Formula & Space group & Theory & Remark & Bulk over shear modulus & Longitudinal sound speed [km/s] & Transverse sound speed [km/s] & Mean sound speed [km/s] & Debye temperature [K] & Minimum lattice thermal conductivity [W/(m K)] \\
\hline
Sr2RhIr2 & Immm & r²SCAN & metallic, and in good metals electrons carry most of the heat & 2.38 & 4.00 & 2.08 & 2.33 & 245 & 0.57 \\